First-principles data

[HSE] wurtzite GaN (P63mc), Si on Ga's site next to a vacancy of Ga, charge +1, spin 3/2, about C1 symmetry, nucleus: Ga with 4 N at 1.93 to 1.94 Å, 1.93 Å from the atom with the most spin (remark: a state with opposed spins is lower; the ground state is unsure): CQ(⁶⁹Ga) = 10.1 MHz, ηQ = 0.35, Voronoi spin population of the atom = -0.004 electrons, s-projected spin magnetization within the atom's PAW sphere = -0.006 electrons, atomic p spin population ρp (PAW sphere) = -0.011 electrons, Nd↑ − Nd↓ in the atom's PAW sphere = 0.010 electrons
[PBEsol on HSE06 geometries] beta-Ga2O3 (C2/m), P on O's site, charge 0, spin 1/2, on the O site with 3 Ga at a mean 1.91 Å, about Cs symmetry, nucleus: Ga with 6 O at 1.94 to 2.08 Å, 4.51 Å from the atom with the most spin, mean of 2 alike (remark: this charge is never the stable one): CQ(⁶⁹Ga) = 10.9 MHz, Voronoi spin population of the atom = 0.004 electrons